Calculated properties

| Crystal | System | Method | Remark | Result |
|---|---|---|---|---|
| 2-atom Ag cluster on Ru(0001), with a full layer of H in fcc hollows | most stable configuration found, no reaction with the surface | DFT (PBEsol) | the same calculation in r2SCAN+rVV10 missed its lab check | binding energy per atom against isolated adatoms (positive if bound) 0.13 eV; energy to detach one atom as an isolated adatom 0.26 eV; energy per atom relative to the bulk metal 0.99 eV; binding energy per atom against free atoms (positive if bound) 2.10 eV |
| reaction W((CH3)3CN)2(N(CH3)2)* → W((CH3)3CN)(N(CH3)2)* + (CH3)3CN* on Si-terminated tetragonal WSi2(112) | - | RPBE//rev-vdW-DF2 | - | activation barrier from the adsorbed reactant 0.96 eV |
| GaN (wurtzite), Sc content 16.7% of cation sites | fully relaxed Ga40Sc8N48 supercell, one special quasi-random structure | DFT-LDA | the same calculation in HSE06 missed its lab check | calculated band gap (counting any defect levels) 2.49 eV |
| baddeleyite (zirconium oxide) | point defect Ru_Zr, N↑ − N↓ equivalent to 1 μB at q = -3 and 0 μB at q = -4, higher-lying local minimum at q = -3 | r2SCAN meta-GGA | one charge is never the lowest (negative U); a lower electronic state was found; the carrier changes its orbital on the way; one vibration describes it poorly; the host also self-traps holes; from an extrapolated curve; such barriers missed their lab check, and real ones can be far lower | classical capture barrier from the configuration-coordinate curves (hole capture at charge -4) 1.50 eV |